ordered Cd₀.₂₅Hg₀.₅Zn₀.₂₅Te in P4̄2m, no. 111 was studied in r²SCAN, where its calculated largest gap near E_F equals 0.377 eV and its calculated energy separation between the highest filled and lowest empty states equals 0.377 eV.
Within HSE06, neutral antisite Se on the S sublattice in FeSeS in P2₁/c, no. 14 (24-atom supercell) is found to have a calculated largest gap near E_F of 2.174 eV and a calculated energy separation between the highest filled and lowest empty states of 2.174 eV.